Calculated properties

compound; symmetry; system; functional; electron affinity [eV]
MgCdZnS₃; P6₃mc, hexagonal; (101̄0) surface plane, slab thickness = 10.3 Å; DFT (LDA); 4.2
LuHOSe; P2₁/m, monoclinic; (0 1 0) surface plane, slab thickness = 7.8 Å; AM05; 2.1
Sr₂ScNbO₆; P2₁/c, monoclinic; (0 1 0) surface plane, slab thickness = 5.7 Å; rev-vdW-DF2; 2.0
Mg₂Cd₂Se₃Te; R3m, rhombohedral; (112̄0) surface plane, slab thickness = 10.8 Å; DFT-PBEsol; 4.0
KNa₂VSe₄; -; (100) film, roughly 11 angstroms thick, using the ordered phase's crystallographic axes, outermost selenium atoms replaced by tellurium; DFT-r2SCAN; 4.8
AgPbAsS3; P21/c; (001) surface, 10.9 Å film; WC; 3.8
α-cristobalite BeF₂; -; (0 0 1) surface plane, slab thickness = 6.6 Å; HSE12; 1.8
K₄H₃F; I4/mmm, tetragonal; (1 0 0) surface plane, slab thickness = 8.2 Å; DFT-r2SCAN; 0.4